DFT results

ZrCuAu (I4mm), neutral Zr-site vacancy, Zr-rich conditions; r²SCAN; formation enthalpy 2.01 eV